ωB97X-D3(BJ) run on gaseous BCl3(NH3)⁺, doublet, cation of: amminetrichloroboron finished: largest Cl-B-N angle = 112 degrees